{"compound": "1T-platinum ditelluride", "system": "ε_biax = -1.6% in the (0001) plane", "method": "DFT-r2SCAN", "N(E) within ~0.2 eV of E_F [states/eV per atom]": 0.352, "average electron speed at the Fermi level [10⁵ m/s]": 4.914, "strain-induced change in total energy [meV atom⁻¹]": 6.262, "⟨σ_∥⟩ (tension positive) [GPa]": -2.327}
{"compound": "Ca1 La1 Pd2 Sb2", "space_group": "P-3m1", "system": "lattice parameters set to BaLaPd2Sb2 values", "method": "LDA+U+SOC", "N(E) within ~0.2 eV of E_F [states/eV per atom]": 0.318}
{"compound": "Fe1 Hf1 Ni1 Si2", "space_group": "I-4m2", "system": "uniaxial [001] strain of -2.4%, laterally clamped", "method": "DFT-PBEsol", "N(E) within ~0.2 eV of E_F [states/eV per atom]": 0.587, "strain-induced change in total energy [meV atom⁻¹]": 8.484, "longitudinal stress in uniaxial tension (+) or compression (−) [GPa]": -8.554}
{"compound": "As3 Ga3 In1 N1", "space_group": "Pmm2", "method": "MS-PBEl", "N(E) within ~0.2 eV of E_F [states/eV per atom]": 0.031}
{"compound": "AgCuBi", "space_group": "I4mm", "system": "on the lattice of AgCuIn", "method": "DFT (LDA)", "N(E) within ~0.2 eV of E_F [states/eV per atom]": 0.259, "average electron speed at the Fermi level [10⁵ m/s]": 11.79}
{"compound": "CrPd4", "space_group": "I4/m", "method": "DFT-HSE06", "remark": "not the ground state", "N(E) within ~0.2 eV of E_F [states/eV per atom]": 0.508, "spin polarisation in the vicinity of the Fermi level [%]": 58.40, "highest spin moment of any atom [μ_B]": 3.644}
{"compound": "As1 Ga2 In2 N3", "space_group": "Pmm2", "system": "under biaxial strain of +3.6% in the (010) plane, other dimensions fixed", "method": "DFT (LDA)", "N(E) within ~0.2 eV of E_F [states/eV per atom]": 0.134, "strain-induced change in total energy [meV atom⁻¹]": 33.96, "⟨σ_∥⟩ (tension positive) [GPa]": 8.894}
{"compound": "Fe1 La3 Sb1", "space_group": "P4mm", "method": "N12", "N(E) within ~0.2 eV of E_F [states/eV per atom]": 0.848}
{"compound": "Cu2 La1 P2 Sr1", "space_group": "P-3m1", "system": "lattice parameters set to SrLaPt2P2 values", "method": "DFT-r2SCAN", "N(E) within ~0.2 eV of E_F [states/eV per atom]": 0.331, "Drude ħω_p (rms average over x, y and z) [eV]": 2.453, "bare in-plane plasma frequency ω_p,ab [eV]": 2.950, "unscreened plasma frequency along c [eV]": 0.804, "product of resistivity and electron mean free path, averaged over directions [10⁻¹⁶ Ω m²]": 30.15, "ρ_0λ within the basal plane [10⁻¹⁶ Ω m²]": 21.14}
{"compound": "Al1 Eu1 Sr2", "space_group": "P4mm", "method": "r2SCAN+SOC", "N(E) within ~0.2 eV of E_F [states/eV per atom]": 1.107, "highest spin moment of any atom [μ_B]": 6.586, "maximum absolute local orbital moment [μ_B]": 0.273}
{"compound": "Ag1 Au1 Pt1 Zn1", "space_group": "P4mm", "method": "DFT-HSE06", "N(E) within ~0.2 eV of E_F [states/eV per atom]": 0.224, "average electron speed at the Fermi level [10⁵ m/s]": 12.43, "G_Hill [GPa]": 44.17, "Hill Young's modulus E_H [GPa]": 119.7, "second-order elastic constant C11 [GPa]": 213.3, "second-order elastic constant C12 [GPa]": 84.80}
{"compound": "TiCuAl2", "space_group": "P4/mmm", "method": "revTPSS", "N(E) within ~0.2 eV of E_F [states/eV per atom]": 0.454, "average electron speed at the Fermi level [10⁵ m/s]": 4.658}
{"compound": "Ni3 Sn4", "space_group": "C2/m", "method": "DFT-PBEsol", "N(E) within ~0.2 eV of E_F [states/eV per atom]": 0.414}
{"compound": "Ge1 In2 Ni3", "space_group": "P6/mmm", "system": "ε_biax = -2.4% in the (11-20) plane", "method": "DFT-HSE06", "N(E) within ~0.2 eV of E_F [states/eV per atom]": 0.363, "strain-induced change in total energy [meV atom⁻¹]": 8.556, "⟨σ_∥⟩ (tension positive) [GPa]": -3.696}
{"compound": "Cd3 In1 Zn1", "space_group": "Cm", "method": "optB88-vdW", "N(E) within ~0.2 eV of E_F [states/eV per atom]": 0.372}
{"compound": "YAgAl", "space_group": "P-62m", "method": "LAK", "N(E) within ~0.2 eV of E_F [states/eV per atom]": 0.553}
{"compound": "Sc1 Sn1", "space_group": "Cmcm", "method": "DFT-r2SCAN", "N(E) within ~0.2 eV of E_F [states/eV per atom]": 0.548, "average electron speed at the Fermi level [10⁵ m/s]": 4.534}
{"compound": "Ta2CoP", "space_group": "Amm2", "method": "SCAN+rVV10", "N(E) within ~0.2 eV of E_F [states/eV per atom]": 0.852, "average electron speed at the Fermi level [10⁵ m/s]": 2.989}
{"compound": "C3 Nb3 Ta1 V2", "space_group": "P3m1", "method": "DFT-PBEsol", "N(E) within ~0.2 eV of E_F [states/eV per atom]": 0.521}
{"compound": "As2O2Se", "space_group": "I4/mmm", "method": "DFT (LDA)", "N(E) within ~0.2 eV of E_F [states/eV per atom]": 0.069}
{"compound": "Si2 Ti1 V1", "space_group": "Pmc21", "method": "DFT-r2SCAN", "N(E) within ~0.2 eV of E_F [states/eV per atom]": 0.613}
{"compound": "VNbWC3", "space_group": "I4mm", "system": "+1.5% uniaxial strain along [100]", "method": "SCAN+rVV10", "N(E) within ~0.2 eV of E_F [states/eV per atom]": 0.455}
{"compound": "ZrAl3-type Pd3In", "space_group": "I4/mmm", "system": "ε_biax = -2% in the (100) plane", "method": "DFT-r2SCAN", "remark": "doubtful: the average over energy may be far from the value at the Fermi level itself, and can even change the other way", "N(E) within ~0.2 eV of E_F [states/eV per atom]": 0.300}
{"compound": "Ga2 N1 Sc4", "space_group": "I4/mmm", "system": "lattice parameters set to Y4Ga2N values", "method": "rVV10", "N(E) within ~0.2 eV of E_F [states/eV per atom]": 0.678}